Calculations on Cs3BeIBr4 in I4/mcm with r2SCAN+rVV10 yield a density of 4.10 g/cm³ and a cohesive energy of 3.26 eV/atom.

With r2SCAN+rVV10, we obtain for CsYHgTe3 in Cmcm a density of 6.08 g/cm³, an energy above competing phases of -26 meV/atom and a cohesive energy of 3.42 eV/atom.

With r2SCAN+rVV10, we obtain for S3O8 in P1 a density of 2.37 g/cm³ and a cohesive energy of 4.01 eV/atom.

Calculations on Pb4SnSe5 in I4/m with r2SCAN+rVV10 yield a density of 7.81 g/cm³, an energy above competing phases of 12 meV/atom and a cohesive energy of 3.56 eV/atom.

Calculations on ScAuGe in P63mc with r2SCAN+rVV10 yield a density of 9.45 g/cm³, an energy above competing phases of -51 meV/atom, a cohesive energy of 4.82 eV/atom and a states at Fermi level of 0.15 per eV per atom.

Calculations on CsK2CuSi4 in Ama2 with DFT (PBEsol) yield a density of 2.61 g/cm³.

Calculations on Hf3Ir5B2 in P4/mbm with DFT (r2SCAN) yield a density of 17.51 g/cm³, an energy above competing phases of 83 meV/atom, a cohesive energy of 7.60 eV/atom and a states at Fermi level of 0.23 per eV per atom.

With DFT (r2SCAN), we obtain for Tl3NbO4 in Ama2 a density of 7.73 g/cm³, an energy above competing phases of 21 meV/atom and a cohesive energy of 4.70 eV/atom.

With DFT (r2SCAN), we obtain for MoSBr in F-43m a density of 5.48 g/cm³ and a cohesive energy of 4.23 eV/atom.

With r2SCAN+rVV10, we obtain for TlPdPS4 in I4/mcm a density of 4.18 g/cm³, an energy above competing phases of 11 meV/atom and a cohesive energy of 3.67 eV/atom.

Calculations on CuGeI3 in P6_322 with r2SCAN+rVV10 yield a density of 5.63 g/cm³, an energy above competing phases of 130 meV/atom and a cohesive energy of 2.64 eV/atom.

With DFT (PBEsol), we obtain for Ba3NbN3 in P6_3/m a density of 5.46 g/cm³.

Calculations on UO2(SO3) in P2_1/m with r2SCAN+rVV10 yield a density of 5.64 g/cm³, an energy above competing phases of 83 meV/atom and a cohesive energy of 5.70 eV/atom.

Calculations on HgCdAsBr in Pmma with r2SCAN+D4 yield a density of 6.28 g/cm³ and an energy above competing phases of 11 meV/atom.

Calculations on TiNiCu in I4mm with r2SCAN+rVV10 yield a density of 7.53 g/cm³, an energy above competing phases of -23 meV/atom, a cohesive energy of 4.96 eV/atom and a states at Fermi level of 0.42 per eV per atom.

Calculations on RhIrPt in Pnma with DFT (r2SCAN) yield a density of 18.86 g/cm³, an energy above competing phases of 47 meV/atom, a cohesive energy of 6.04 eV/atom and a states at Fermi level of 1.39 per eV per atom.